Relaxed structures from a DFT study of N on Se's site next to interstitial H in ZnSe (F-43m)

They can include metastable forms and reference structures, such as a clean host or a free molecule. Learned potentials proposed many of the starting structures, and made any amorphous part.

A periodic cell (HNSe127Zn128), relaxed in HSE06:
257
Lattice="-11.402 11.402 11.402 11.402 -11.402 11.402 11.402 11.402 -11.402" pbc="T T T"
Zn 11.395 11.394 -11.396
Zn 8.557 11.394 -8.558
Zn 11.422 8.561 -8.531
Se 7.131 9.968 -7.133
Se 9.972 12.828 -7.127
Se 7.115 15.681 -7.117
Zn 11.422 5.722 -5.692
Zn 8.556 8.533 -5.72
Zn 5.705 11.394 -5.707
Zn 11.395 11.404 -5.698
Zn 8.546 14.251 -5.7
Zn 5.684 17.099 -5.681
Se 7.131 7.12 -4.285
Se 12.838 7.138 -4.259
Se 4.275 9.977 -4.276
Se 9.971 9.971 -4.282
Se 7.119 12.827 -4.275
Se 4.247 15.685 -4.246
Zn 2.87 5.697 -2.867
Zn 8.557 5.695 -2.859
Zn 5.705 8.546 -2.859
Zn 8.547 11.398 -2.855
Zn 14.255 5.695 -2.849
Zn 11.395 8.555 -2.849
Zn 2.855 11.406 -2.847
Zn 5.692 14.255 -2.848
Zn 2.796 17.087 -2.792
Se 9.978 1.426 -1.427
Se 1.435 4.279 -1.436
Se 7.126 4.277 -1.427
Se 12.826 4.272 -1.425
Se 18.525 4.273 -1.428
Se 4.276 7.13 -1.428
Se 9.972 7.126 -1.425
Se 15.678 7.123 -1.422
Se 1.42 9.989 -1.418
Se 7.119 9.978 -1.426
Se 12.823 9.978 -1.422
Se 4.266 12.836 -1.417
Se 9.973 12.825 -1.428
Se 4.266 18.522 -1.42
Se 1.418 21.37 -1.42
Se 1.344 15.707 -1.333
Zn 11.404 0.002 -0.003
Zn 2.851 2.849 -0.005
Zn 8.549 2.849 -0.004
Zn 14.253 2.846 -0.002
Zn 19.951 2.847 -0.002
Zn 0.006 5.697 -0.002
Zn 5.702 5.704 -0.003
Zn 11.397 5.697 -0.003
Zn 17.103 5.696 0.002
Zn 14.237 8.537 -0.004
Zn 2.853 8.559 0
Zn 8.546 8.553 -0.002
Zn 5.692 11.406 0.002
Zn 11.396 11.403 0.002
Zn 2.818 14.252 -0.001
Zn 8.547 14.251 -0.002
Zn 5.692 17.097 0.006
Zn 2.831 19.935 0.005
Zn 0.024 11.404 0.051
Zn -0.153 16.951 0.333
Se 1.424 1.426 1.421
Se 7.123 1.423 1.422
Se 12.837 1.415 1.428
Se 18.528 1.424 1.426
Se 4.275 4.278 1.422
Se 9.973 4.273 1.426
Se 15.677 4.273 1.426
Se 1.427 7.127 1.422
Se 7.115 7.137 1.428
Se 12.819 7.119 1.429
Se -1.426 9.968 1.425
Se 4.247 10.007 1.432
Se 9.973 9.977 1.426
Se 7.124 12.828 1.426
Se 4.263 15.68 1.427
Se 1.419 18.523 1.45
Se -1.424 21.367 1.427
Se 1.344 12.919 1.454
N -1.214 15.889 1.637
Zn -0.153 14.586 2.698
Zn -2.518 16.951 2.698
Zn 11.403 -2.848 2.849
Zn 2.853 0.002 2.844
Zn 8.553 0.001 2.844
Zn 14.273 -0.016 2.846
Zn -0.005 2.848 2.846
Zn 11.408 2.849 2.845
Zn 5.701 2.853 2.844
Zn 2.852 5.703 2.849
Zn 8.549 5.708 2.845
Zn 5.684 8.572 2.846
Zn 2.796 11.461 2.834
Zn 5.692 14.259 2.844
Zn 17.104 2.848 2.853
Zn -2.853 5.697 2.857
Zn 14.255 5.7 2.852
Zn 0.004 8.546 2.855
Zn 11.4 8.555 2.852
Zn -2.8 11.404 2.875
Zn 8.548 11.404 2.853
Zn 2.859 17.124 2.871
Se -1.397 12.919 4.195
Se -4.184 15.707 4.195
Se 4.292 -4.264 4.287
Se 1.436 -1.408 4.287
Se 7.129 -1.424 4.272
Se 12.836 -1.428 4.275
Se 4.276 1.429 4.272
Se 9.98 1.425 4.273
Se 15.678 1.423 4.279
Se 1.417 4.28 4.268
Se 7.125 4.279 4.273
Se 12.829 4.273 4.276
Se -1.429 7.127 4.278
Se 4.272 7.135 4.275
Se 9.973 7.129 4.276
Se 15.674 7.126 4.284
Se -4.269 9.989 4.271
Se 1.415 9.994 4.266
Se 7.123 9.978 4.279
Se 12.826 9.974 4.284
Se 4.266 12.833 4.269
Se 9.979 12.817 4.285
Se 1.419 15.703 4.27
Se 7.126 15.674 4.275
Se -1.401 18.523 4.27
Zn -0.017 11.461 5.647
Zn -5.643 17.087 5.647
Zn 11.403 -5.702 5.703
Zn 8.548 -2.865 5.685
Zn 14.268 -2.857 5.694
Zn 2.853 -2.847 5.704
Zn 5.696 -0.004 5.691
Zn 11.413 0.006 5.696
Zn 2.835 2.847 5.685
Zn 8.551 2.85 5.69
Zn 14.255 2.851 5.708
Zn -0.002 5.703 5.703
Zn 5.706 5.712 5.696
Zn 11.406 5.706 5.695
Zn 14.245 8.545 5.716
Zn -2.851 8.559 5.704
Zn 2.843 8.567 5.694
Zn 8.551 8.555 5.708
Zn -5.697 11.407 5.706
Zn 5.692 11.407 5.695
Zn 11.397 11.386 5.721
Zn 8.549 14.248 5.702
Zn -2.852 14.252 5.669
Zn 2.831 14.258 5.682
Zn 5.702 17.097 5.704
Se 7.129 -4.279 7.127
Se 12.835 -4.276 7.123
Se 4.279 -1.421 7.13
Se 9.99 -1.447 7.104
Se 1.421 1.429 7.127
Se 7.123 1.423 7.121
Se 12.822 1.433 7.138
Se -1.429 4.277 7.126
Se 4.253 4.29 7.104
Se 9.976 4.276 7.117
Se -4.279 7.13 7.127
Se 1.424 7.135 7.123
Se 7.133 7.122 7.138
Se 12.817 7.117 7.143
Se -7.127 9.977 7.126
Se -1.419 10.007 7.098
Se 4.275 9.977 7.126
Se -4.268 12.836 7.117
Se 1.418 12.833 7.117
Se 7.126 12.821 7.127
Se -7.097 15.685 7.098
Se -1.424 15.68 7.114
Se 4.269 15.673 7.12
Se 9.983 9.949 7.156
Zn 5.696 -2.86 8.546
Zn 8.548 -0.05 8.501
Zn 2.84 -0.004 8.546
Zn 5.65 2.848 8.501
Zn -0.005 8.572 8.535
Zn -2.849 11.405 8.543
Zn 2.845 11.407 8.543
Zn 5.696 14.249 8.547
Zn -5.698 14.255 8.543
Zn -0.007 14.259 8.543
Zn 11.404 -8.554 8.553
Zn 8.553 -5.706 8.552
Zn 11.413 -2.855 8.557
Zn -0.006 2.853 8.552
Zn 11.426 2.901 8.553
Zn -2.854 5.704 8.553
Zn 2.845 5.712 8.557
Zn 8.602 5.726 8.554
Zn -5.71 8.546 8.556
Zn 11.385 8.498 8.61
Zn 5.705 8.557 8.556
Zn -8.558 11.394 8.556
Zn 8.553 11.394 8.554
Se 9.997 1.385 9.936
Se 7.085 4.296 9.936
Se 9.977 -9.978 9.977
Se 9.979 -4.278 9.976
Se 7.123 -1.43 9.974
Se 4.27 1.423 9.974
Se -4.278 4.277 9.977
Se 1.422 4.279 9.976
Se -1.423 7.136 9.966
Se 4.287 7.121 9.984
Se -4.276 9.978 9.97
Se 1.428 9.978 9.974
Se 7.134 9.968 9.985
Se -7.126 12.827 9.97
Se 4.276 12.821 9.976
Se 10.005 7.046 10.069
Zn 8.149 2.449 11
Zn 8.55 -2.86 11.401
Zn 5.65 -0.05 11.399
Zn 2.84 2.85 11.401
Zn -0.005 5.708 11.4
Zn 8.55 8.52 11.401
Zn -2.853 8.553 11.397
Zn 2.857 8.555 11.402
Zn -5.706 11.398 11.398
Zn 5.704 11.394 11.404
Zn 5.703 5.726 11.453
H 9.599 3.899 12.45
Se 9.973 -7.125 12.824
Se 7.125 -4.278 12.83
Se 4.253 -1.447 12.841
Se 1.422 1.425 12.83
Se 7.085 1.385 12.848
Se -1.425 4.273 12.824
Se 4.266 4.276 12.827
Se -4.275 7.126 12.823
Se 1.425 7.129 12.824
Se 4.305 9.949 12.834
Se -7.133 9.971 12.822
Se -1.424 9.977 12.824
Se 7.218 7.046 12.856
Zn -2.854 5.697 14.248
Zn 5.759 8.498 14.236
Zn -5.7 8.555 14.246
Zn 5.706 -2.855 14.263
Zn 2.845 0.006 14.264
Zn -0.005 2.849 14.259
Zn 5.703 2.902 14.277
Zn 2.844 5.706 14.257
Se 4.287 1.433 15.673
Se 1.425 4.273 15.68
Se -1.422 7.119 15.67
Se 4.292 7.117 15.668
Zn 2.857 2.851 17.106
Se 1.428 1.423 18.529
Se -1.424 4.273 18.528

A periodic cell (HNSe127Zn128), relaxed in DD-r2SCAN (15.6% exact exchange):
257
Lattice="-11.3277 11.3277 11.3277 11.3277 -11.3277 11.3277 11.3277 11.3277 -11.3277" pbc="T T T"
Zn 11.322 11.321 -11.321
Zn 11.347 8.503 -8.476
Zn 8.502 11.321 -8.5
Se 7.086 9.904 -7.085
Se 7.07 15.58 -7.068
Zn 11.347 5.684 -5.656
Zn 16.993 5.659 -5.66
Zn 8.503 8.476 -5.683
Zn 5.67 11.321 -5.668
Zn 11.322 11.33 -5.66
Zn 8.492 14.159 -5.662
Zn 5.648 16.988 -5.642
Se 7.086 7.075 -4.255
Se 9.907 9.905 -4.254
Se 12.755 7.091 -4.231
Se 4.249 9.913 -4.246
Se 7.074 12.745 -4.246
Se 4.22 15.583 -4.217
Zn 11.322 2.839 -2.838
Zn 2.853 5.66 -2.847
Zn 8.502 5.659 -2.838
Zn 14.163 5.659 -2.829
Zn 5.67 8.491 -2.839
Zn 11.322 8.5 -2.829
Zn 2.838 11.333 -2.826
Zn 8.493 11.324 -2.836
Zn 5.657 14.163 -2.827
Zn 2.779 16.977 -2.772
Se 9.914 1.417 -1.416
Se 12.744 4.245 -1.414
Se 18.405 4.246 -1.417
Se 1.427 4.252 -1.425
Se 7.081 4.25 -1.416
Se 4.249 7.084 -1.417
Se 9.909 7.08 -1.414
Se 1.412 9.924 -1.408
Se 7.074 9.914 -1.415
Se 9.91 12.742 -1.417
Se 4.239 12.753 -1.406
Se 4.239 18.402 -1.409
Se 1.41 21.232 -1.409
Se 1.337 15.605 -1.324
Zn 11.331 0.002 -0.001
Zn 2.833 2.832 -0.003
Zn 8.494 2.831 -0.002
Zn 14.161 2.829 0
Zn 19.822 2.83 -0.001
Zn 0.007 5.66 -0.001
Zn 5.666 5.668 -0.001
Zn 11.324 5.661 -0.001
Zn 16.993 5.66 0.003
Zn 2.836 8.503 0.001
Zn 8.492 8.498 0
Zn 14.146 8.483 -0.002
Zn 5.657 11.332 0.003
Zn 11.323 11.329 0.003
Zn 2.802 14.16 0.001
Zn 8.493 14.159 -0.001
Zn 5.656 16.987 0.007
Zn 2.811 19.804 0.008
Zn 0.026 11.33 0.051
Zn -0.156 16.836 0.324
Se 9.914 -1.415 1.414
Se 1.416 1.418 1.414
Se 7.077 1.414 1.415
Se 12.754 1.407 1.42
Se 18.408 1.416 1.419
Se 9.909 4.246 1.419
Se 15.576 4.246 1.419
Se 4.248 4.25 1.414
Se 1.419 7.081 1.415
Se 7.07 7.091 1.42
Se 12.738 7.074 1.421
Se -1.416 9.904 1.417
Se 4.22 9.943 1.424
Se 9.909 9.913 1.419
Se 7.079 12.745 1.419
Se 1.337 12.835 1.445
Se 4.237 15.579 1.419
Se 1.406 18.398 1.439
Se -1.414 21.229 1.419
N -1.216 15.777 1.617
Zn -0.156 14.483 2.677
Zn -2.509 16.836 2.677
Zn 5.666 -2.828 2.827
Zn 11.33 -2.828 2.832
Zn 2.835 0.002 2.827
Zn 8.498 0.002 2.828
Zn 14.181 -0.016 2.829
Zn -0.004 2.831 2.829
Zn 5.665 2.835 2.828
Zn 11.335 2.831 2.829
Zn 16.993 2.831 2.836
Zn -2.834 5.66 2.84
Zn 2.835 5.666 2.832
Zn 8.494 5.672 2.829
Zn 14.163 5.664 2.835
Zn 0.005 8.491 2.838
Zn 5.648 8.518 2.829
Zn 11.327 8.5 2.835
Zn 8.494 11.33 2.836
Zn 2.779 11.387 2.817
Zn 5.656 14.167 2.827
Zn -2.781 11.33 2.859
Zn 2.839 17.011 2.852
Se 7.083 -1.414 4.246
Se 12.753 -1.418 4.249
Se -1.419 1.418 4.249
Se 4.25 1.42 4.246
Se 9.915 1.416 4.247
Se 12.747 4.246 4.25
Se 1.41 4.253 4.243
Se 7.079 4.252 4.247
Se 4.245 7.09 4.249
Se 9.91 7.084 4.25
Se -4.241 9.924 4.245
Se 1.407 9.929 4.24
Se -1.388 12.835 4.17
Se 4.239 12.751 4.243
Se -4.157 15.605 4.17
Se 1.406 15.598 4.239
Se -1.394 18.398 4.239
Se 4.264 -4.237 4.26
Se 1.427 -1.4 4.26
Se 15.577 1.415 4.253
Se -1.418 7.081 4.252
Se 7.078 9.914 4.253
Se 9.915 12.735 4.259
Zn -0.016 11.387 5.612
Zn -2.832 14.16 5.635
Zn 2.811 14.167 5.644
Zn -5.605 16.977 5.612
Zn 11.33 -5.664 5.668
Zn 2.835 -2.828 5.668
Zn 8.493 -2.845 5.651
Zn 14.176 -2.838 5.658
Zn 5.66 -0.003 5.656
Zn 11.339 0.007 5.66
Zn 2.818 2.829 5.651
Zn 8.496 2.833 5.655
Zn 14.164 2.833 5.672
Zn -0.001 5.666 5.668
Zn 5.67 5.676 5.66
Zn 11.333 5.67 5.66
Zn -2.831 8.503 5.669
Zn 2.825 8.512 5.658
Zn 8.496 8.5 5.672
Zn 14.153 8.49 5.681
Zn -5.659 11.333 5.671
Zn 5.656 11.334 5.66
Zn 11.324 11.312 5.686
Zn 8.495 14.156 5.666
Se 9.914 -7.082 7.081
Se 7.083 -4.25 7.083
Se 12.753 -4.247 7.078
Se 4.252 -1.411 7.085
Se 9.926 -1.435 7.061
Se 1.413 1.42 7.083
Se 7.079 1.415 7.077
Se 12.74 1.424 7.093
Se 9.912 4.249 7.072
Se -1.418 4.25 7.081
Se 4.228 4.263 7.061
Se -4.25 7.084 7.082
Se 1.416 7.09 7.078
Se 7.087 7.077 7.093
Se 12.735 7.072 7.098
Se -7.079 9.913 7.082
Se -1.409 9.943 7.053
Se 4.248 9.913 7.081
Se 9.919 9.885 7.111
Se 7.08 12.739 7.082
Se -4.239 12.753 7.072
Se 1.41 12.751 7.072
Se -7.05 15.583 7.053
Se -1.414 15.579 7.07
Se 4.241 15.571 7.074
Zn 11.331 -8.497 8.499
Zn 8.498 -5.668 8.498
Zn 5.66 -2.84 8.493
Zn 11.339 -2.836 8.503
Zn 2.824 -0.003 8.493
Zn 8.495 -0.045 8.451
Zn -0.005 2.835 8.498
Zn 5.618 2.832 8.451
Zn 11.354 2.883 8.498
Zn -2.834 5.668 8.499
Zn 2.828 5.676 8.503
Zn 8.546 5.691 8.498
Zn -5.672 8.492 8.502
Zn -0.004 8.518 8.48
Zn 5.668 8.503 8.501
Zn -8.501 11.321 8.502
Zn -2.83 11.332 8.49
Zn 2.827 11.334 8.489
Zn 8.498 11.321 8.5
Zn -5.66 14.163 8.49
Zn 5.659 14.157 8.492
Zn 11.312 8.444 8.555
Se 9.914 -9.912 9.913
Se 4.25 -4.25 9.916
Se 9.915 -4.249 9.912
Se 1.413 -1.414 9.916
Se 7.079 -1.419 9.912
Se 4.245 1.416 9.912
Se 9.936 1.381 9.877
Se -4.249 4.25 9.913
Se 1.414 4.252 9.912
Se 7.044 4.273 9.877
Se -1.412 7.091 9.903
Se 4.26 7.077 9.92
Se -4.248 9.914 9.907
Se 1.42 9.914 9.911
Se 7.089 9.904 9.921
Se -7.078 12.745 9.907
Se 4.249 12.739 9.913
Se 9.94 7.001 10.004
Zn 8.106 2.443 10.939
Zn 8.496 -2.841 11.329
Zn 5.618 -0.045 11.328
Zn 2.822 2.833 11.329
Zn -0.004 5.672 11.327
Zn -2.833 8.498 11.325
Zn 2.839 8.5 11.329
Zn 8.496 8.467 11.329
Zn -5.669 11.324 11.326
Zn 5.667 11.321 11.331
Zn 5.665 5.691 11.379
H 9.524 3.861 12.357
Se 9.909 -7.078 12.742
Se 7.079 -4.249 12.748
Se 1.414 1.416 12.748
Se -1.414 4.246 12.742
Se 4.239 4.249 12.745
Se -4.246 7.08 12.742
Se 1.417 7.084 12.742
Se -7.087 9.905 12.739
Se 4.228 -1.435 12.759
Se 7.044 1.381 12.769
Se 7.171 7.001 12.773
Se 4.278 9.885 12.752
Zn 5.723 8.444 14.145
Zn 5.67 -2.836 14.172
Zn 2.828 0.007 14.172
Zn -0.004 2.831 14.168
Zn 5.665 2.883 14.187
Zn -2.834 5.661 14.157
Zn 2.827 5.67 14.166
Se 4.245 -4.247 15.586
Se 1.416 -1.418 15.586
Se 4.26 1.424 15.573
Se -4.246 4.245 15.576
Se 1.417 4.246 15.58
Se -1.412 7.074 15.57
Se 4.265 7.072 15.568
Zn 2.839 2.833 16.996
Se 1.42 1.415 18.41

A periodic cell (HNSe127Zn128), relaxed in r2SCAN:
257
Lattice="-11.333 11.333 11.333 11.333 -11.333 11.333 11.333 11.333 -11.333" pbc="T T T"
Zn 11.328 11.326 -11.326
Zn 11.352 8.507 -8.48
Zn 8.506 11.326 -8.504
Se 7.089 9.909 -7.088
Se 7.073 15.587 -7.072
Zn 11.352 5.686 -5.659
Zn 17.001 5.662 -5.663
Zn 8.507 8.48 -5.686
Zn 5.672 11.326 -5.671
Zn 11.328 11.335 -5.663
Zn 8.496 14.166 -5.664
Zn 5.65 16.996 -5.645
Se 7.089 7.078 -4.257
Se 9.911 9.91 -4.256
Se 12.76 7.094 -4.234
Se 4.251 9.917 -4.249
Se 7.078 12.751 -4.248
Se 4.222 15.591 -4.219
Zn 11.328 2.84 -2.84
Zn 2.854 5.663 -2.848
Zn 8.506 5.662 -2.84
Zn 14.169 5.662 -2.831
Zn 5.672 8.495 -2.84
Zn 11.328 8.503 -2.831
Zn 2.84 11.338 -2.828
Zn 8.497 11.329 -2.837
Zn 5.66 14.169 -2.829
Zn 2.781 16.985 -2.774
Se 9.918 1.418 -1.417
Se 12.75 4.248 -1.414
Se 18.414 4.248 -1.418
Se 1.427 4.254 -1.425
Se 7.084 4.252 -1.417
Se 4.251 7.088 -1.418
Se 9.913 7.084 -1.414
Se 1.413 9.929 -1.408
Se 7.078 9.918 -1.415
Se 9.914 12.748 -1.418
Se 4.242 12.759 -1.407
Se 4.241 18.411 -1.41
Se 1.411 21.242 -1.41
Se 1.338 15.613 -1.325
Zn 11.336 0.002 -0.001
Zn 2.834 2.833 -0.003
Zn 8.498 2.832 -0.002
Zn 14.168 2.83 0
Zn 19.831 2.831 -0.001
Zn 0.007 5.663 -0.001
Zn 5.668 5.67 -0.001
Zn 11.329 5.664 -0.001
Zn 17.001 5.662 0.003
Zn 2.837 8.507 0.002
Zn 8.496 8.502 0
Zn 14.154 8.488 -0.002
Zn 5.66 11.337 0.003
Zn 11.328 11.335 0.003
Zn 2.804 14.167 0.001
Zn 8.497 14.165 -0.001
Zn 5.659 16.995 0.007
Zn 2.812 19.813 0.008
Zn 0.027 11.335 0.052
Zn -0.157 16.843 0.322
Se 9.918 -1.415 1.415
Se 1.416 1.419 1.415
Se 7.081 1.415 1.415
Se 12.76 1.408 1.421
Se 18.417 1.416 1.419
Se 9.914 4.248 1.419
Se 15.584 4.248 1.419
Se 4.25 4.252 1.415
Se 1.42 7.085 1.416
Se 7.073 7.094 1.421
Se 12.744 7.078 1.421
Se -1.416 9.908 1.418
Se 4.222 9.947 1.425
Se 9.914 9.918 1.419
Se 1.338 12.841 1.447
Se 7.082 12.751 1.419
Se 4.239 15.586 1.42
Se 1.406 18.406 1.438
Se -1.414 21.239 1.42
N -1.219 15.781 1.615
Zn -0.157 14.488 2.677
Zn -2.512 16.843 2.677
Zn 5.668 -2.83 2.829
Zn 11.335 -2.829 2.834
Zn 2.836 0.002 2.829
Zn 8.502 0.002 2.829
Zn 14.187 -0.015 2.83
Zn -0.004 2.832 2.831
Zn 5.667 2.836 2.829
Zn 11.34 2.832 2.83
Zn 17.002 2.832 2.837
Zn -2.835 5.663 2.842
Zn 2.837 5.669 2.834
Zn 8.498 5.675 2.83
Zn 14.17 5.667 2.836
Zn 0.005 8.495 2.84
Zn 5.651 8.521 2.83
Zn 11.333 8.504 2.836
Zn 8.498 11.336 2.837
Zn 2.781 11.391 2.819
Zn 5.659 14.173 2.829
Zn -2.782 11.335 2.862
Zn 2.84 17.019 2.853
Se 7.086 -1.414 4.248
Se 4.252 1.421 4.248
Se 9.92 1.417 4.249
Se 1.411 4.254 4.245
Se 7.083 4.254 4.249
Se -4.243 9.929 4.247
Se 1.408 9.934 4.243
Se -1.387 12.841 4.172
Se 4.241 12.756 4.245
Se -4.159 15.613 4.172
Se 1.406 15.604 4.24
Se -1.396 18.406 4.24
Se 4.265 -4.239 4.261
Se 1.427 -1.401 4.261
Se 12.759 -1.418 4.251
Se -1.42 1.419 4.251
Se 15.584 1.415 4.254
Se 12.753 4.249 4.251
Se -1.419 7.085 4.254
Se 4.248 7.093 4.251
Se 9.914 7.087 4.252
Se 7.081 9.918 4.255
Se 9.92 12.741 4.261
Zn -0.016 11.391 5.615
Zn -2.834 14.167 5.638
Zn 2.812 14.174 5.647
Zn -5.609 16.985 5.615
Zn 11.335 -5.666 5.671
Zn 2.836 -2.83 5.67
Zn 8.497 -2.845 5.655
Zn 14.182 -2.839 5.661
Zn 5.663 -0.003 5.659
Zn 11.344 0.007 5.663
Zn 2.821 2.831 5.655
Zn 8.5 2.834 5.658
Zn 14.17 2.835 5.674
Zn 0 5.669 5.671
Zn 5.673 5.678 5.664
Zn 11.338 5.672 5.662
Zn -2.833 8.507 5.671
Zn 2.827 8.516 5.661
Zn 8.501 8.504 5.674
Zn 14.16 8.494 5.683
Zn -5.662 11.338 5.674
Zn 5.659 11.339 5.663
Zn 11.329 11.318 5.688
Zn 8.499 14.163 5.669
Se 9.918 -7.085 7.085
Se 7.087 -4.252 7.086
Se 12.759 -4.249 7.082
Se 4.254 -1.412 7.088
Se 9.93 -1.435 7.065
Se 1.414 1.421 7.086
Se 7.082 1.416 7.08
Se 12.746 1.424 7.096
Se -1.419 4.252 7.085
Se 4.231 4.264 7.066
Se 9.917 4.251 7.075
Se -4.252 7.087 7.085
Se 1.417 7.093 7.082
Se 7.09 7.08 7.096
Se 12.741 7.075 7.101
Se -7.083 9.917 7.085
Se -1.409 9.947 7.057
Se 4.25 9.918 7.085
Se 9.924 9.889 7.114
Se 7.083 12.745 7.085
Se -4.241 12.759 7.076
Se 1.411 12.756 7.076
Se -7.053 15.591 7.057
Se -1.414 15.586 7.073
Se 4.243 15.578 7.077
Zn 11.336 -8.501 8.503
Zn 8.502 -5.671 8.502
Zn 5.663 -2.841 8.497
Zn 11.344 -2.836 8.507
Zn 2.825 -0.003 8.497
Zn 8.499 -0.043 8.457
Zn -0.005 2.836 8.502
Zn 5.623 2.833 8.457
Zn 11.36 2.885 8.502
Zn -2.835 5.67 8.503
Zn 2.829 5.678 8.507
Zn 8.551 5.694 8.502
Zn -5.674 8.495 8.506
Zn -0.004 8.521 8.485
Zn 5.671 8.507 8.505
Zn -8.505 11.326 8.506
Zn -2.831 11.337 8.494
Zn 2.828 11.339 8.493
Zn 8.502 11.327 8.504
Zn -5.663 14.169 8.494
Zn 5.662 14.164 8.496
Zn 11.318 8.448 8.559
Se 9.918 -9.917 9.918
Se 4.252 -4.252 9.921
Se 9.92 -4.251 9.917
Se 1.414 -1.414 9.921
Se 7.082 -1.42 9.916
Se 4.246 1.416 9.916
Se 9.943 1.382 9.882
Se -4.251 4.252 9.918
Se 1.414 4.254 9.917
Se 7.048 4.277 9.883
Se -1.413 7.094 9.908
Se 4.262 7.08 9.925
Se -4.25 9.918 9.912
Se 1.42 9.918 9.915
Se 7.092 9.909 9.926
Se 4.251 12.745 9.918
Se -7.082 12.75 9.912
Se 9.946 7.005 10.008
Zn 8.114 2.448 10.948
Zn 8.5 -2.842 11.334
Zn 5.623 -0.043 11.333
Zn 2.824 2.834 11.334
Zn -0.004 5.675 11.332
Zn -2.834 8.502 11.33
Zn 2.84 8.504 11.335
Zn 8.499 8.471 11.334
Zn -5.672 11.329 11.331
Zn 5.67 11.327 11.336
Zn 5.668 5.695 11.385
H 9.522 3.857 12.357
Se 9.914 -7.081 12.748
Se -1.415 4.248 12.748
Se -4.249 7.084 12.748
Se 1.417 7.087 12.749
Se -7.091 9.91 12.745
Se 7.083 -4.251 12.754
Se 4.231 -1.435 12.764
Se 1.414 1.417 12.754
Se 7.048 1.382 12.777
Se 4.241 4.251 12.751
Se 7.174 7.005 12.78
Se 4.28 9.89 12.758
Zn 5.673 -2.837 14.178
Zn 2.829 0.007 14.178
Zn -0.004 2.832 14.175
Zn 5.668 2.885 14.195
Zn -2.835 5.663 14.164
Zn 2.828 5.673 14.173
Zn 5.724 8.448 14.152
Se 4.248 -4.249 15.593
Se 1.417 -1.418 15.593
Se 4.262 1.425 15.58
Se -4.249 4.248 15.584
Se 1.417 4.249 15.587
Se -1.413 7.078 15.578
Se 4.267 7.075 15.575
Zn 2.84 2.835 17.004
Se 1.42 1.415 18.418
